| Formula | Symmetry | System | Theory | Remark | Result |
|---|---|---|---|---|---|
| clean Si(001)-2×1 | - | band of the Si-H stretch of SiH bonded to Ge and two Si (one mode per cell) at the reacting site after the step Si2H6(g) → Si2H5* + H* (at the two atoms of one dimer (bare Si and bare Ge)), 2.4 nm² cell | GGA-PBEsol | the product may have lower forms | mean length of the stretching bonds 1.508 Å |
| amorphous Al<sub>2</sub>O<sub>3</sub> with 7.2 OH/nm² | - | reaction C5H15N2Si* + H* → CH4 + C4H12N2Si* at a full inhibitor layer of tris(dimethylamino)(methyl)silane (bound by SiMe(NMe2)3 + H* → SiC5H15N2* + C2H7N; 1.8 per nm²), simulation cell cross-section 1.11 nm² | transition-state theory on ωB97M-V//r2SCAN+rVV10 | r2SCAN+rVV10 missed its lab check on layers' densities and losses; one patch of a glass that a learned potential made; the slab has a lower form; with estimated vibrations | log10 of the net rate per site in s⁻¹, ignoring competing reactions (150 °C) -5.8; log10 of the net rate per site in s⁻¹, ignoring competing reactions (250 °C) -2.0; log10 of the net rate per site in s⁻¹, ignoring competing reactions (350 °C) 0.5; log10 of the net rate per site in s⁻¹, ignoring competing reactions (450 °C) 2.4 |
| rock salt Zn0.67Mg0.33O with Na on 4.17% of the cation sites and compensating vacancies on 2.08% of the O sites | - | stress-free, one quasi-random Zn30Mg16Na2O47 cell | r2SCAN+rVV10 | - | effective coordination number of Zn 5.7; mean bond length of Zn 2.114 Å; effective coordination number of Mg 6.0; mean bond length of Mg 2.104 Å; effective coordination number of Na 6.0; mean bond length of Na 2.241 Å |
| one Fe atom on free-standing pristine monolayer 1H-MoS2 | - | - | r2SCAN+rVV10 | this method missed its lab check | binding energy (at its deepest site, against the free atom, positive if bound) 2.08 eV; energy relative to the free atom (at the transition state for passing through) 0.22 eV; energy relative to bulk Fe (at its deepest site) 2.81 eV; energy relative to bulk Fe (at the transition state for passing through) 5.10 eV |
| pair of neutral He and V atoms in vacuum | - | lowest electronic state found, relative to the separated-atom limit | scalar-relativistic r2SCAN | not checked against measurements; r2SCAN's free V atom has a configuration that isn't the lowest in CCSD(T) | interaction energy (0.45 Å apart) 173.0 eV; interaction energy (0.5 Å apart) 128.9 eV; interaction energy (0.6 Å apart) 76.17 eV; interaction energy (0.7 Å apart) 47.85 eV; interaction energy (0.8 Å apart) 30.86 eV; interaction energy (0.9 Å apart) 19.94 eV |
| low-density amorphous structure of InGaZnO<sub>4</sub> at 5.24 grams per cubic centimetre | - | In atom (bonded to 5 O at 2.05 to 2.23 Å), defect-free, melt-quenched sample 3 | LAK on r2SCAN geometries | such values missed their lab check, which had only other elements; a learned potential made the glass | quadrupole coupling C_Q of ¹¹⁵In -263 MHz |
| amorphous InZnO_x (In/Zn = 1/5) | - | O atom (neighbours Zn at 1.88 Å (which has 4 O), Zn at 1.91 Å (4 O), Zn at 1.91 Å (3 O); 3.13 Å from the defect) at an O vacancy (charge +1; the missing O was bonded to 4 Zn; nearest metals Zn at 1.8 Å, Zn at 2.1 Å, Zn at 2.3 Å, Zn at 2.6 Å and Zn at 3.6 Å) | LAK on r2SCAN geometries | not checked against measurements; a learned potential made the glass; it may ionize in a larger cell; this form is never the stable one in HSE06 | isotropic ¹⁷O hyperfine coupling -61.9 MHz; principal ¹⁷O hyperfine value (smallest in size) -52.6 MHz; principal ¹⁷O hyperfine value (middle in size) -52.7 MHz; principal ¹⁷O hyperfine value (largest in size) -80.5 MHz |
| reaction Ir(Me-amd)(CO)* → Ir(Me-amd)* + CO* on Ir(111) | - | Me-amd: N,N'-dimethylacetamidinate | r2SCAN+rVV10//rev-vdW-DF2 | this method puts whole depositions too far uphill | reaction energy (each species adsorbed separately) 0.10 eV |
| OH-terminated α-cristobalite SiO<sub>2</sub>(101), 4.9 single SiOH/nm² | - | reaction O-H* + CoCp2 → O-Co(C5H5)* + CpH (first ligand exchange), periodic surface cell, 1.63 nm² | r2SCAN+rVV10 | - | zero-point correction to the activation barrier (from the adsorbed state) -0.13 eV; zero-point correction to the transition-state energy (relative to the separated reactants) -0.12 eV; zero-point correction to the adsorption energy before reaction 0.01 eV |
| 4H-SiC | P63mc | H on C's site, 4H polytype, quasi-cubic (k) C site, charge +1, H relaxed off the site, no free-carrier scattering, 1e20 defects/cm³, 300 K, relaxation-time approximation | PBEsol (partly with r2SCAN force constants) + T-matrix and Boltzmann transport | the same calculation in r2SCAN missed its lab check on dopants that give free carriers; the defect's scattering is probably a little low; from a small supercell, whose images affect the defect strongly; rough, as an atom is too loosely held to be harmonic | phonon frequency (below which 50% of the heat is carried) 2.6 THz; phonon mean free path (below which 50% of the heat is carried) 360 nm |
| α-AlF3(01-12) with one added AlF3 unit | - | reaction Al(C2H5)2* + F* + C2H6(g) → Al(C2H5)3* + HF(g) at the added Al atom (originally bonded to 5 F), 1.92 nm² cell | RPBE//r2SCAN+rVV10 | not checked against measurements; a state may be metastable | reaction energy of the ligand's uptake 3.06 eV |
| [CoI(H<sub>2</sub>O)<sub>5</sub>]+ in aqueous media | - | spin-3/2 octahedral complex | B3LYP-D4/C-PCM with no outer waters | - | bond length from Co to I 2.774 Å; shortest bond length from Co to water 2.125 Å; longest bond length from Co to water 2.159 Å |
| N-covered RuAl(110) at a coverage of 8.0 N atoms/nm², starting from the clean surface | - | 1.00 nm^2 surface supercell | r2SCAN+rVV10 | r2SCAN+rVV10's magnetism here may be an artefact; this coverage is unstable against its neighbours, or a lower structure was missed; this method missed its lab check on level shifts | work function 5.59 eV; change in work function from the unmodified surface 0.76 eV |
| the reaction Ru(C2H5)* + O* → Ru(C2H4)* + OH* on Ru(10-15) | - | - | harmonic transition-state theory on r2SCAN+rVV10//rev-vdW-DF2 | the same calculation in rev-vdW-DF2 missed its lab check on barriers | log10 of the forward rate constant in s⁻¹ (200 °C, per site at unit coverages) -1.7; log10 of the forward rate constant in s⁻¹ (300 °C, per site at unit coverages) 0.9; log10 of the forward rate constant in s⁻¹ (400 °C, per site at unit coverages) 2.8; log10 of the backward rate constant in s⁻¹ (300 °C, per site at unit coverages) 0.5 |
| Pb<sub>3</sub>AlZr<sub>5</sub> | P6<sub>3</sub>/mcm | after r2SCAN structural relaxation | r2SCAN + SOC | - | ballistic conductance per area (across the (0001) plane) 0.422 ×10¹⁵ S/m²; ballistic conductance per area (across the (10-10) plane) 0.208 ×10¹⁵ S/m²; ballistic conductance per area (across the (11-20) plane) 0.208 ×10¹⁵ S/m²; ballistic conductance per area (across the (10-11) plane) 0.365 ×10¹⁵ S/m² |
| the gas-phase reaction MoOI3 → MoI3 + O | - | - | ωB97M-V//PBE0-D3(BJ) | not checked against measurements | reaction enthalpy at 298 K 575.8 kJ/mol |
| TiAl<sub>2</sub> | Cmmm | Ti vacancy (V<sub>Ti</sub>), axes labelled so that a is shorter than b | r²SCAN | - | relaxation volume (216-site supercell) -3.4 Å³; distance from the vacant site to the nearest Al atom 2.62 Å |
| SiH<sub>3</sub> elimination from gaseous Co(SiH<sub>3</sub>)(CO)⁺ yielding Co(CO)⁺ | - | - | ωB97M-V//ωB97X-D3(BJ) | not checked against measurements; spin-contaminated | dissociation energy at 0 K 1.90 eV |
| monoclinic zirconium dioxide | - | O vacancy next to a Zr vacancy (V<sub>O</sub>–V<sub>Zr</sub>), charge -1, spin 1/2, on the O site with 3 Zr at a mean 2.09 Å, about C1 symmetry, nucleus: Zr with 7 O at 2.05 to 2.27 Å, 4.63 Å from the atom with the most spin | r2SCAN on HSE06 geometries | this charge is never the stable one; the isotropic part is numerically unsure by about 3 MHz; the isotropic part lacks core polarization; in a test radical the isotropic part was over 25% off the all-electron value | isotropic ⁹¹Zr hyperfine coupling a -2.45 MHz |
| acid hydrolysis of the Si–N bond in the silicon nitride cluster model Si(OH)<sub>3</sub>-NH<sub>2</sub> by H<sub>3</sub>O⁺ in aqueous solution | - | explicit solvation by 3 further H2O, 1 mol dm⁻³ etchant, associative mechanism as an alternative to the lowest route found | ωB97M-V/SMD//B3LYP-D4 | this method missed its lab check; ωB97M-V's Si-N barriers are far below those from measured etch rates | Gibbs energy barrier at 25 °C (largest rise from the reactants or any minimum reached first) 30.0 kJ/mol |
| intermediate 2 of the Si(GeH<sub>3</sub>)<sub>2</sub>F-GeH<sub>3</sub> + HF<sub>2</sub>⁻ reaction in water (Si–Ge scission, cluster model of SiGe) | - | 3 further explicit waters, etchant at 1 mol/L, associative path; at this point: with the bond broken and a new group on the center | ωB97M-V/SMD//B3LYP-D4 | - | intrinsic atomic orbital charge on the central Si 1.19 e; intrinsic atomic orbital charge on the leaving Ge -0.40 e |
| Cu<sub>4</sub>NaSb<sub>2</sub> | R-3m | after r2SCAN structural relaxation | r²SCAN | - | product ρλ of resistivity and mean free path (constant mean free path, along a) 14.1 ×10⁻¹⁶ Ω m²; product ρλ of resistivity and mean free path (constant mean free path, along c) 766 ×10⁻¹⁶ Ω m²; product ρλ of resistivity and mean free path (constant mean free path, from the conductivity's mean over directions) 20.9 ×10⁻¹⁶ Ω m² |
| CH2CH adsorbed on Si-terminated Mo5Si3(110) | - | - | rev-vdW-DF2 | - | net Bader charge on the adsorbate -0.54 e; work function change on adsorption (one adsorbate per 1.01 nm²) -0.23 eV; highest harmonic wavenumber of the adsorbate 3059 cm-1 |
| Sb at the Σ5 symmetric tilt grain boundary on the (310) plane with [001] tilt axis in fcc Cu | - | areal solute density 1/0.81 nm⁻² | r²SCAN | not checked against measurements | free-surface segregation energy from a substitutional site in bulk Cu (negative if bound) (solute at its most stable site on either fracture surface) -2.36 eV |
| monoclinic hafnia | P2<sub>1</sub>/c | Si-for-O substitution (Si<sub>O</sub>), 4e lattice site, 3 Hf and 1 O in the nearest-neighbour shell, mean separation 2.19 Å, formation energies referenced to the elements in their standard phases | rev-vdW-DF2 with HSE06 band edges | an unsure finite-size correction; not checked against measurements | formation energy with Fermi level in mid gap 6.91 eV; most stable charge with Fermi level in mid gap 4 e |
| the reaction CHCCH* + O* → CHCC* + OH* on Mo(111) | - | - | RPBE//rev-vdW-DF2 | not checked against measurements | reaction energy (each species adsorbed separately) 0.19 eV |
| La atom dissolved interstitially in amorphous Ga<sub>2</sub>O<sub>3</sub> | - | electron chemical potential at midgap | DD-PBE0 on r2SCAN geometries | not checked against measurements; a learned potential made the glass | most stable charge state 3 e |
| bare Rh(111) slab | - | O atom (bonded to O, and to 2 Rh of the surface) of intact adsorbed O2, 1.01 nm⁻² coverage | RPBE ΔSCF on r2SCAN+rVV10 geometries | not checked against measurements | core-level O 1s binding-energy shift (relative to O bonded to 2 H in gaseous H2O, after adding the adsorbate-free surface's work function) -3.60 eV |
| polar orthorhombic (Pca21) ZrO2 with Y on 12.5% of the cation sites and F on 6.25% of the anion sites | - | stress-free, one quasi-random Zr28Y4O60F4 cell, lowest unconstrained path found for polarization reversal in 32 formula units | r2SCAN+rVV10 | - | volume per cation site (at the transition state) 34.71 Å³; computed band gap (at the transition state) 4.5 eV |
| unimolecular decomposition of SbBr<sub>3</sub>(g) to SbBr<sub>2</sub>(g) and Br(g) | - | - | B2GP-PLYP-D3(BJ)//ωB97X-D3(BJ) | not checked against measurements | bond dissociation energy at 0 K 2.74 eV |
| Al-doped HfO2/SiO2 on Si(001) | - | Hf atom (bonded to 7 O at 2.02 to 2.44 Å; 1.8 Å into the amorphous HfO2 from the SiO2/HfO2 interface nearest the channel's lower face) in a stack | PBEsol ΔSCF on HSE06 geometries | atoms' shifts narrowly missed their lab check; one small model of the interface; a final state kept from drawing electrons into an empty level; the frozen core made Hf's shifts 21% too large in test molecules | core-level Hf 4f binding-energy shift (relative to the mean line inside the amorphous HfO2) 0.36 eV; initial-state part of the Hf 4f shift (relative to the mean line inside the amorphous HfO2) 0.31 eV; final-state (screening) part of the Hf 4f shift (relative to the mean line inside the amorphous HfO2) 0.05 eV |
| AlSb | F-43m | coherent twin boundary on (111), a rotation twin, under 2% tensile biaxial strain in the plane | PBEsol on r2SCAN geometries | not checked against measurements | fault energy 14.6 mJ/m² |